Relaxed structures from a DFT study of interstitial Zn near the interface of amorphous HfO2 on amorphous InGaZn4O7

They can include metastable forms and reference structures, such as a clean host or a free molecule. Learned potentials proposed many of the starting structures, and made any amorphous part.

A periodic cell (Ga11Hf40In11O157Zn45), relaxed in r2SCAN:
264
Lattice="11 0 0 0 11 0 0 0 26.5684" pbc="T T T"
O 4.324 8.61 0.196
O 10.913 7.127 0.575
O 2.887 6.537 0.652
In 1.448 2.512 0.829
O 6.724 8.965 0.873
O 9.653 9.462 0.87
Zn 7.206 7.086 1.01
Zn 2.446 8.425 0.958
Zn 0.033 10.832 1.02
O 6.101 5.504 1.28
Zn 5.904 1.768 1.394
O 1.268 4.482 1.43
O 1.743 10.034 1.498
O 5.106 10.979 1.476
In 7.937 10.471 1.621
Zn 4.335 6.059 1.916
O 10.829 1.588 2.002
Zn 3.266 0.053 2.139
Zn 10.014 7.913 2.216
O 7.773 1.41 2.335
Zn 5.389 9.242 2.448
O 2.613 1.861 2.452
O 5.41 3.196 2.562
Zn 6.921 4.322 2.631
Ga 9.277 2.317 2.815
O 8.862 4.084 2.751
O 8.217 7.131 2.786
O 4.824 7.555 3.123
Zn 1.432 5.175 3.181
O 3.403 5.419 3.558
O 0.063 6.526 3.587
O 7.056 9.914 3.606
Zn 0.988 1.85 3.698
In 3.738 3.217 3.718
O 10.259 9.162 3.903
O 4.065 10.507 3.933
Zn 6.513 7.066 3.964
In 9.091 5.675 4.155
Zn 5.837 0.289 4.364
O 1.704 3.543 4.398
O 10.005 1.869 4.528
O 6.952 5.108 4.54
O 2.29 8.294 4.454
Ga 3.641 6.916 4.724
Ga 0.475 7.958 4.699
Zn 10.282 10.943 4.739
Zn 8.313 8.991 4.8
O 5.068 2.101 5.025
O 1.348 0.272 5.066
Ga 2.812 9.978 5.121
Zn 6.364 3.483 5.46
O 8.273 7.238 5.661
O 5.223 7.359 5.696
Zn 1.115 4.696 5.901
O 10.09 4.984 5.887
Zn 9.643 3.061 6.14
O 8.976 10.388 6.116
O 2.519 6.091 6.226
O 6.076 10.857 6.356
Zn 6.589 6.155 6.488
O 0.19 7.928 6.517
Ga 1.266 1.37 6.612
O 7.806 2.464 6.694
Zn 4.751 1.338 6.766
Zn 5.415 9.015 6.766
O 3.355 9.433 6.844
Ga 7.75 0.542 6.922
O 0.553 3.027 6.913
O 5.419 4.513 6.949
In 9.55 6.615 7.346
O 2.923 1.092 7.369
Zn 10.397 9.577 7.409
Zn 3.738 5.246 7.561
Zn 2.056 7.676 7.55
O 0.097 0.395 7.661
O 7.722 5.534 8.036
O 6.404 8.29 8.329
In 6.684 3.597 8.447
Ga 2.727 10.463 8.44
O 5.271 2.006 8.524
O 7.747 0.285 8.732
Zn 0.683 3.894 8.72
O 10.76 5.592 8.746
O 9.489 8.41 8.728
O 1.426 9.161 8.747
O 2.649 4.142 8.903
O 3.491 6.906 8.851
Zn 3.369 2.355 9.224
Ga 0.277 0.952 9.421
Zn 4.691 8.336 9.436
Zn 5.797 0.512 9.616
O 4.233 10.231 9.58
In 6.777 6.419 9.701
O 2.084 0.785 9.807
O 10.706 2.619 9.817
In 7.775 9.334 9.763
O 5.357 4.888 10.071
In 0.01 8.965 10.339
Zn 8.319 1.357 10.424
O 10.148 10.903 10.378
O 7.413 3.123 10.453
In 3.303 5.521 10.479
Ga 10.347 5.922 10.485
O 8.496 6.131 10.922
O 6.079 8.014 10.865
O 4.097 2.095 11.065
O 0.621 7.119 11.061
O 6.965 10.972 11.089
Zn 5.601 3.347 11.382
O 8.993 8.866 11.49
In 3.358 10.995 11.519
Zn 8.471 4.273 11.665
O 10.465 4.56 11.75
Zn 10.798 2.628 11.771
O 1.614 9.798 11.916
O 2.303 4.597 12.108
O 3.744 6.883 12.142
Zn 2.105 7.959 12.19
Zn 9.425 10.634 12.236
O 9.113 1.606 12.31
Zn 2.76 2.672 12.41
Zn 8.334 7.409 12.562
Ga 5.196 7.964 12.572
O 4.731 9.753 12.594
Zn 6.407 10.784 12.931
O 1.033 1.826 12.989
Zn 0.609 5.443 13.097
O 5.166 4.006 13.194
O 6.569 7.04 13.425
O 3.715 0.947 13.475
O 8.207 4.113 13.591
Zn 3.523 5.137 13.617
Zn 1.058 10.875 13.686
O 6.554 1.611 13.789
O 1.391 7.137 13.787
Ga 8.283 2.276 13.864
O 9.552 6.68 13.913
O 10.218 9.988 13.882
Zn 6.505 5.101 13.97
Zn 10.753 8.14 14.334
O 7.169 9.59 14.29
O 2.964 3.217 14.419
Zn 4.084 10.271 14.599
Hf 4.815 2.239 14.679
O 10.947 4.282 14.664
O 4.523 8.225 14.743
O 2.181 9.74 14.889
Hf 1.145 2.697 14.989
O 9.312 1.536 15.2
Hf 9.283 5.261 15.35
O 3.111 5.77 15.435
Hf 2.581 7.728 15.421
Hf 8.745 10.338 15.371
Hf 6.51 7.851 15.533
O 0.977 0.872 15.628
O 7.26 5.901 15.624
O 4.765 0.691 16.028
O 5.102 3.766 16.055
O 8.465 8.358 16.126
O 0.644 7.949 16.17
O 8.19 3.771 16.253
O 7.53 0.459 16.555
O 10.245 10.008 16.629
O 1.831 3.319 16.827
Hf 1.304 10.279 16.872
O 5.36 6.558 17.022
O 5.875 9.093 17.03
Hf 3.385 4.637 17.103
O 9.806 6.029 17.144
Hf 8.717 2.071 17.226
O 2.891 8.774 17.198
Hf 6.584 4.713 17.375
Hf 10.086 8.039 17.463
Hf 5.833 0.061 17.666
O 1.935 0.69 18.107
O 10.234 3.514 18.078
Hf 4.453 7.918 18.191
O 10.133 1.03 18.305
O 7.22 2.849 18.337
O 2.949 6.213 18.321
Hf 0.894 2.301 18.511
O 4.864 4.267 18.511
O 0.313 9.387 18.656
O 7.66 5.815 18.754
O 8.734 8.655 18.927
O 7.466 0.269 19.021
O 4.705 9.873 18.969
O 5.066 1.485 19.217
Hf 9.54 5.107 19.184
O 2.282 3.783 19.251
O 0.266 6.841 19.345
Hf 9.336 10.598 19.562
O 5.6 7.406 19.841
Hf 4.157 3.218 20.083
Hf 1.828 5.665 20.077
Hf 7.173 1.972 20.314
Hf 7.627 7.676 20.288
O 8.614 3.627 20.385
Hf 1.032 8.747 20.382
O 0.59 1.985 20.516
O 2.728 7.558 20.614
O 2.358 10.29 20.569
Hf 4.315 10.96 20.551
O 10.913 4.668 20.75
O 8.949 1.104 20.855
O 8.949 6.396 20.94
O 5.865 3.405 21.108
O 10.841 10.323 21.06
O 3.29 1.655 21.18
O 3.546 5.002 21.208
O 8.31 9.502 21.296
O 6.124 0.5 21.437
Hf 9.974 2.726 21.562
Hf 4.643 7.36 21.667
Hf 1.538 0.702 21.82
O 4.67 9.427 21.882
O 10.91 7.97 22.089
O 6.668 7.965 22.16
O 1.375 5.945 22.334
Hf 10.191 5.873 22.452
O 7.808 2.509 22.675
O 5.685 5.87 22.669
Hf 6.532 10.021 22.717
Hf 9.822 9.858 22.839
O 1.684 3.259 22.942
O 10.797 1.131 22.951
Hf 6.502 4.045 22.965
O 1.605 9.702 23.013
Hf 2.918 4.664 23.146
O 10.253 3.922 23.202
O 8.232 5.462 23.421
O 3.524 7.343 23.375
Hf 1.483 7.703 23.49
O 4.583 3.453 23.618
O 8.224 10.862 23.578
O 2.321 0.996 23.758
O 8.772 8.259 23.796
Hf 7.071 7.046 24.072
O 5.675 0.546 24.23
Hf 0.484 2.476 24.472
O 10.92 6.705 24.508
O 5.929 8.816 24.519
Hf 7.711 1.493 24.661
O 10.73 9.652 24.733
Hf 4.012 1.86 24.831
Zn 9.079 4.137 24.892
O 2.457 5.702 24.867
O 7.127 3.56 24.969
Hf 1.767 10.457 24.97
O 9.491 2.091 25.107
O 5.565 6.086 25.264
O 2.083 8.428 25.346
Hf 3.935 7.181 25.434
O 2.353 2.913 25.555
O 10.929 4.113 25.721
Hf 9.791 8.088 25.654
O 3.595 10.997 25.746
O 8.154 6.947 25.892
O 0.75 0.898 26.018
Hf 5.511 10.173 26.051
O 7.226 0.393 26.337
Zn 5.845 4.35 26.266
O 5.052 2.559 26.359
Hf 1.034 5.646 26.375

A periodic cell (Ga11Hf40In11O157Zn45, charge +1, net moment 1 μB), relaxed in r2SCAN:
264
Lattice="11 0 0 0 11 0 0 0 26.5684" pbc="T T T"
O 4.274 8.668 0.208
O 10.986 7.177 0.586
O 2.899 6.54 0.65
In 1.382 2.525 0.831
O 6.699 8.916 0.819
Zn 2.288 8.379 0.916
O 9.61 9.447 0.902
Zn 7.222 7.034 0.987
Zn 10.971 10.841 1
O 6.096 5.482 1.283
Zn 5.907 1.761 1.402
O 1.261 4.495 1.435
O 1.71 10.052 1.426
O 5.096 10.973 1.466
In 7.856 10.384 1.674
Zn 4.329 5.993 1.915
O 10.772 1.576 2.01
Zn 3.226 0.064 2.11
Zn 5.084 9.101 2.078
Zn 10.017 7.902 2.229
O 2.57 1.86 2.442
O 7.712 1.279 2.502
O 5.397 3.192 2.557
O 8.832 4.039 2.731
Zn 6.879 4.366 2.694
Ga 9.216 2.271 2.846
O 8.219 7.104 2.764
O 4.776 7.542 3.079
Zn 1.438 5.163 3.189
O 3.41 5.387 3.568
O 0.053 6.504 3.592
Zn 0.959 1.865 3.69
In 3.736 3.172 3.72
O 7.068 9.672 3.684
Zn 6.564 7.624 3.871
O 10.306 9.159 3.932
O 4.017 10.496 3.897
In 9.055 5.647 4.148
Zn 5.823 0.12 4.317
O 1.716 3.526 4.414
O 10.01 1.864 4.547
O 2.3 8.27 4.464
O 7.035 4.953 4.625
Ga 3.682 6.906 4.692
Ga 0.494 7.916 4.712
Zn 10.336 10.947 4.761
Zn 8.465 9 4.926
O 5.062 2.017 4.995
O 1.364 0.276 5.079
Ga 2.811 9.962 5.118
Zn 6.383 3.35 5.447
O 5.29 7.388 5.618
O 8.319 7.213 5.654
Zn 1.128 4.695 5.904
O 10.109 4.969 5.874
Zn 9.651 3.062 6.148
O 2.549 6.084 6.219
O 9.046 10.412 6.168
Zn 6.602 6.053 6.309
O 6.116 10.821 6.331
O 0.206 7.898 6.527
Ga 1.289 1.375 6.622
Zn 4.772 1.285 6.747
O 7.828 2.433 6.716
Zn 5.437 8.985 6.778
O 3.375 9.428 6.84
Ga 7.766 0.525 6.941
O 0.569 3.026 6.919
O 5.396 4.458 6.91
In 9.544 6.59 7.341
O 2.944 1.087 7.373
Zn 2.079 7.659 7.545
Zn 10.473 9.555 7.459
Zn 3.754 5.226 7.554
O 0.136 0.392 7.675
O 7.689 5.522 7.982
O 6.413 8.309 8.347
In 6.656 3.605 8.434
Ga 2.731 10.456 8.439
O 5.289 1.979 8.501
O 7.751 0.27 8.745
Zn 0.695 3.883 8.73
O 10.75 5.569 8.736
O 9.496 8.387 8.73
O 1.422 9.153 8.73
O 3.512 6.902 8.843
O 2.66 4.133 8.898
Zn 3.387 2.343 9.21
Ga 0.289 0.947 9.436
Zn 4.697 8.335 9.461
Zn 5.796 0.511 9.635
In 6.783 6.429 9.649
O 4.235 10.223 9.577
O 2.096 0.775 9.809
O 10.716 2.612 9.821
In 7.791 9.331 9.775
O 5.37 4.885 10.031
Zn 8.314 1.356 10.426
O 7.414 3.123 10.425
In 0.022 8.956 10.357
O 10.154 10.887 10.373
In 3.314 5.514 10.471
Ga 10.347 5.919 10.473
O 8.492 6.125 10.887
O 6.095 7.993 10.865
O 4.117 2.089 11.045
O 0.638 7.101 11.038
O 6.969 10.962 11.095
Zn 5.61 3.352 11.372
O 9.005 8.855 11.49
In 3.357 10.987 11.519
Zn 8.465 4.276 11.651
O 10.461 4.561 11.74
Zn 10.801 2.633 11.778
O 1.613 9.782 11.9
O 2.311 4.586 12.09
O 3.75 6.88 12.116
Zn 2.114 7.949 12.189
Zn 9.428 10.633 12.235
O 9.114 1.606 12.296
Zn 2.774 2.662 12.401
Zn 8.33 7.394 12.552
Ga 5.2 7.954 12.576
O 4.733 9.743 12.576
Zn 6.402 10.779 12.937
O 1.042 1.818 12.977
Zn 0.601 5.441 13.093
O 5.167 4.007 13.173
O 6.575 7.03 13.422
O 3.722 0.941 13.457
O 8.203 4.11 13.573
Zn 3.518 5.125 13.611
Zn 1.054 10.874 13.689
O 6.556 1.611 13.777
O 1.394 7.128 13.777
Ga 8.285 2.275 13.858
O 9.559 6.67 13.898
O 10.22 9.982 13.873
Zn 6.502 5.092 13.974
Zn 10.754 8.133 14.332
O 7.172 9.584 14.284
O 2.969 3.209 14.409
Zn 4.085 10.264 14.593
Hf 4.82 2.234 14.674
O 10.945 4.274 14.652
O 4.526 8.218 14.723
O 2.183 9.731 14.874
Hf 1.151 2.695 14.986
O 9.315 1.528 15.188
Hf 9.287 5.261 15.348
O 3.114 5.765 15.422
Hf 2.581 7.722 15.416
Hf 8.747 10.333 15.367
Hf 6.512 7.846 15.53
O 0.986 0.867 15.618
O 7.264 5.898 15.621
O 4.765 0.685 16.016
O 5.11 3.766 16.038
O 8.468 8.353 16.123
O 8.194 3.766 16.238
O 0.646 7.937 16.163
O 7.533 0.455 16.549
O 10.254 10.002 16.617
O 1.833 3.318 16.822
Hf 1.312 10.279 16.869
O 5.358 6.556 17.015
O 5.874 9.09 17.024
Hf 3.388 4.636 17.093
O 9.809 6.027 17.142
Hf 8.721 2.068 17.215
O 2.896 8.774 17.186
Hf 6.586 4.71 17.369
Hf 10.09 8.039 17.46
Hf 5.833 0.057 17.661
O 1.935 0.692 18.104
O 10.233 3.512 18.075
Hf 4.453 7.917 18.188
O 10.132 1.026 18.299
O 7.222 2.846 18.325
O 2.947 6.213 18.308
Hf 0.894 2.303 18.513
O 4.863 4.259 18.499
O 0.321 9.391 18.648
O 7.658 5.814 18.747
O 8.742 8.658 18.929
O 7.461 0.263 19.017
O 4.701 9.874 18.965
O 5.065 1.486 19.215
Hf 9.536 5.103 19.18
O 2.281 3.784 19.251
O 0.27 6.85 19.348
Hf 9.335 10.602 19.56
O 5.603 7.405 19.838
Hf 4.154 3.217 20.078
Hf 1.833 5.671 20.067
Hf 7.167 1.971 20.3
Hf 7.629 7.676 20.283
O 8.606 3.629 20.381
Hf 1.027 8.747 20.376
O 0.584 1.987 20.519
Hf 4.313 10.96 20.549
O 2.732 7.566 20.602
O 2.356 10.288 20.577
O 10.91 4.67 20.748
O 8.94 1.106 20.85
O 8.954 6.398 20.929
O 5.864 3.405 21.104
O 10.836 10.323 21.059
O 3.287 1.656 21.182
O 3.557 5.02 21.193
O 8.305 9.508 21.306
O 6.125 0.501 21.433
Hf 9.962 2.725 21.562
Hf 4.645 7.364 21.664
Hf 1.533 0.702 21.82
O 4.679 9.428 21.877
O 10.899 7.978 22.099
O 6.674 7.954 22.16
O 1.379 5.961 22.327
Hf 10.201 5.872 22.435
O 7.817 2.512 22.683
O 5.665 5.872 22.7
Hf 6.548 10.019 22.699
Hf 9.827 9.869 22.85
O 10.789 1.141 22.947
O 1.706 3.292 22.959
Hf 6.509 4.048 22.954
O 1.581 9.722 23.03
Hf 2.943 4.697 23.136
O 10.259 3.927 23.202
O 8.23 5.471 23.401
O 3.518 7.359 23.373
Hf 1.479 7.715 23.489
O 4.59 3.465 23.621
O 8.223 10.868 23.59
O 2.289 1.019 23.771
O 8.76 8.278 23.822
Hf 7.073 7.043 24.076
O 5.683 0.552 24.235
Hf 0.487 2.49 24.459
O 10.929 6.712 24.522
O 5.906 8.817 24.515
Hf 7.713 1.505 24.666
Hf 3.985 1.899 24.839
O 10.718 9.667 24.76
Zn 9.079 4.152 24.891
O 2.477 5.716 24.869
O 7.127 3.575 24.962
Hf 1.755 10.476 24.99
O 9.489 2.106 25.107
O 5.569 6.119 25.298
O 2.079 8.438 25.342
Hf 3.94 7.212 25.435
O 2.346 2.928 25.58
O 3.595 0.023 25.731
O 10.929 4.118 25.729
Hf 9.793 8.089 25.661
O 8.188 6.898 25.888
O 0.726 0.919 26.023
Hf 5.516 10.224 25.988
Zn 5.847 4.349 26.26
O 7.216 0.421 26.378
O 5.061 2.554 26.361
Hf 1.046 5.646 26.36

A periodic cell (Ga11Hf40In11O157Zn45, charge +2), relaxed in r2SCAN:
264
Lattice="11 0 0 0 11 0 0 0 26.5684" pbc="T T T"
O 4.316 8.628 0.246
O 10.931 7.141 0.602
O 2.885 6.547 0.66
In 1.43 2.518 0.819
Zn 2.406 8.436 0.941
O 6.737 8.951 0.857
O 9.647 9.467 0.901
Zn 7.207 7.069 0.994
Zn 0.04 10.825 1.015
O 6.099 5.499 1.313
Zn 5.931 1.756 1.354
O 1.273 4.481 1.439
O 5.11 10.972 1.508
O 1.717 10.017 1.586
In 7.921 10.46 1.629
Zn 4.323 6.071 1.904
O 10.828 1.579 2.028
Zn 3.262 0.045 2.128
Zn 10.017 7.917 2.216
O 7.778 1.364 2.429
O 2.611 1.86 2.442
Zn 5.357 9.198 2.373
O 5.458 3.151 2.588
Zn 6.935 4.32 2.633
Ga 9.284 2.289 2.846
O 8.864 4.055 2.805
O 8.226 7.112 2.802
O 4.817 7.546 3.144
Zn 1.452 5.164 3.179
O 3.418 5.405 3.571
O 0.078 6.496 3.626
O 7.04 9.848 3.614
Zn 1.004 1.839 3.691
In 3.75 3.199 3.676
Zn 6.522 7.075 3.937
O 10.263 9.143 3.932
O 4.042 10.528 3.95
In 9.098 5.67 4.168
Zn 5.831 0.252 4.33
O 1.735 3.52 4.417
O 2.292 8.281 4.488
O 10.028 1.854 4.562
O 6.956 5.108 4.563
Ga 3.651 6.911 4.725
Ga 0.479 7.94 4.714
Zn 8.315 8.982 4.812
Zn 10.288 10.928 4.751
O 5.059 2.095 5.024
O 1.343 0.26 5.079
Ga 2.809 9.974 5.128
Zn 6.34 3.478 5.436
O 8.287 7.231 5.679
O 5.223 7.351 5.711
Zn 1.119 4.681 5.9
O 10.087 4.967 5.899
O 8.969 10.39 6.123
Zn 9.643 3.049 6.152
O 2.514 6.079 6.232
O 6.078 10.851 6.34
Zn 6.594 6.144 6.469
O 0.184 7.917 6.529
Ga 1.257 1.364 6.615
Zn 4.743 1.315 6.749
O 7.799 2.463 6.692
Zn 5.414 9.011 6.773
O 3.359 9.435 6.85
Ga 7.739 0.538 6.927
O 0.557 3.023 6.918
O 5.41 4.505 6.937
O 2.917 1.091 7.36
In 9.545 6.61 7.354
Zn 10.395 9.572 7.428
Zn 3.744 5.255 7.565
Zn 2.053 7.673 7.557
O 0.081 0.398 7.657
O 7.701 5.528 8.037
O 6.397 8.294 8.334
Ga 2.721 10.462 8.44
O 5.271 1.999 8.497
In 6.643 3.611 8.453
O 7.737 0.285 8.73
Zn 0.688 3.887 8.733
O 10.749 5.577 8.735
O 9.469 8.397 8.721
O 1.406 9.168 8.727
O 3.499 6.907 8.844
O 2.654 4.142 8.894
Zn 3.364 2.351 9.218
Ga 0.27 0.945 9.423
Zn 4.689 8.336 9.47
Zn 5.773 0.536 9.644
O 4.227 10.229 9.57
In 6.786 6.43 9.708
O 2.079 0.784 9.794
O 10.708 2.613 9.811
In 7.767 9.342 9.775
O 5.369 4.885 10.03
Zn 8.311 1.349 10.43
O 7.411 3.122 10.419
In 0.01 8.964 10.35
O 10.133 10.891 10.36
In 3.309 5.52 10.479
Ga 10.352 5.919 10.479
O 8.502 6.121 10.904
O 6.095 8.014 10.868
O 4.122 2.078 11.033
O 0.635 7.112 11.02
O 6.953 10.968 11.082
Zn 5.608 3.346 11.385
O 8.996 8.859 11.478
In 3.346 10.984 11.523
Zn 8.476 4.267 11.659
O 10.473 4.554 11.731
Zn 10.802 2.624 11.775
O 1.601 9.786 11.882
O 2.324 4.579 12.086
O 3.747 6.909 12.074
Zn 2.103 7.956 12.189
Zn 9.435 10.63 12.241
O 9.109 1.602 12.291
Zn 2.777 2.652 12.407
Zn 8.34 7.41 12.572
Ga 5.19 7.96 12.607
O 4.735 9.752 12.567
Zn 6.403 10.779 12.938
O 1.042 1.809 12.966
Zn 0.584 5.437 13.11
O 5.161 4.009 13.168
O 3.718 0.943 13.446
O 6.582 7.02 13.41
O 8.198 4.099 13.565
Zn 3.504 5.1 13.63
Zn 1.051 10.868 13.698
O 6.552 1.611 13.767
O 1.402 7.114 13.77
Ga 8.285 2.267 13.866
O 9.575 6.656 13.891
O 10.223 9.967 13.868
Zn 6.502 5.086 13.974
Zn 10.762 8.122 14.347
O 7.188 9.575 14.266
O 2.963 3.199 14.407
O 10.937 4.258 14.646
Zn 4.083 10.262 14.592
Hf 4.819 2.229 14.681
O 4.537 8.202 14.688
O 2.189 9.712 14.859
Hf 1.145 2.682 14.989
O 9.323 1.515 15.183
Hf 9.287 5.253 15.356
O 3.112 5.753 15.429
Hf 2.588 7.711 15.416
Hf 8.755 10.32 15.372
Hf 6.52 7.837 15.534
O 0.996 0.847 15.605
O 7.267 5.888 15.616
O 4.765 0.673 16.006
O 5.102 3.758 16.036
O 8.473 8.341 16.121
O 8.193 3.751 16.227
O 0.657 7.915 16.163
O 7.536 0.445 16.545
O 10.268 9.983 16.613
O 1.823 3.309 16.817
Hf 1.323 10.269 16.874
O 5.364 6.557 17.009
O 5.874 9.088 17.013
Hf 3.379 4.628 17.11
O 9.812 6.017 17.142
Hf 8.721 2.06 17.218
O 2.912 8.772 17.174
Hf 6.586 4.7 17.37
Hf 10.104 8.026 17.471
Hf 5.837 0.053 17.66
O 1.935 0.692 18.098
O 10.227 3.502 18.077
Hf 4.461 7.909 18.191
O 10.134 1.014 18.297
O 7.224 2.84 18.324
O 2.952 6.215 18.313
Hf 0.89 2.298 18.515
O 4.865 4.255 18.499
O 0.339 9.377 18.648
O 7.66 5.797 18.739
O 8.749 8.652 18.932
O 7.464 0.26 19.016
O 4.71 9.869 18.963
O 5.072 1.482 19.215
O 2.284 3.788 19.237
Hf 9.532 5.097 19.184
O 0.262 6.837 19.344
Hf 9.334 10.598 19.564
O 5.608 7.405 19.846
Hf 4.155 3.216 20.084
Hf 1.828 5.667 20.074
Hf 7.167 1.966 20.303
Hf 7.63 7.686 20.299
O 8.606 3.619 20.389
Hf 1.032 8.747 20.388
O 0.581 1.983 20.519
Hf 4.315 10.957 20.546
O 2.728 7.556 20.612
O 2.357 10.29 20.569
O 10.906 4.665 20.757
O 8.939 1.099 20.859
O 8.943 6.391 20.936
O 5.866 3.401 21.108
O 10.835 10.318 21.061
O 3.286 1.655 21.171
O 3.546 5.001 21.207
O 8.303 9.503 21.308
O 6.122 0.499 21.442
Hf 9.963 2.72 21.569
Hf 4.642 7.361 21.672
Hf 1.537 0.703 21.816
O 4.67 9.427 21.88
O 10.899 7.965 22.105
O 6.666 7.962 22.177
O 1.374 5.949 22.339
Hf 10.193 5.867 22.44
O 7.813 2.505 22.697
O 5.669 5.87 22.704
Hf 6.523 10.023 22.723
Hf 9.818 9.86 22.846
O 1.687 3.268 22.947
O 10.797 1.127 22.96
Hf 6.5 4.042 22.962
O 1.591 9.703 23.012
Hf 2.923 4.672 23.149
O 10.253 3.918 23.212
O 8.229 5.463 23.419
O 3.52 7.363 23.379
Hf 1.479 7.702 23.498
O 4.583 3.451 23.624
O 8.214 10.854 23.603
O 2.329 1 23.755
O 8.762 8.264 23.822
Hf 7.07 7.039 24.081
O 5.668 0.541 24.254
Hf 0.479 2.49 24.466
O 10.929 6.707 24.538
O 5.886 8.801 24.542
Hf 7.716 1.504 24.661
O 10.727 9.655 24.75
Hf 4.002 1.87 24.838
Zn 9.075 4.147 24.899
O 2.468 5.723 24.872
O 7.119 3.566 24.978
Hf 1.759 10.467 24.956
O 9.49 2.095 25.124
O 5.566 6.103 25.307
Hf 3.946 7.215 25.435
O 2.09 8.448 25.358
O 2.343 2.922 25.554
O 10.929 4.116 25.739
Hf 9.793 8.084 25.659
O 3.581 0.005 25.771
O 8.172 6.918 25.902
O 0.752 0.898 26.037
Hf 5.498 10.186 26.047
Zn 5.828 4.36 26.26
O 7.187 0.448 26.388
O 5.022 2.583 26.382
Hf 1.038 5.653 26.37
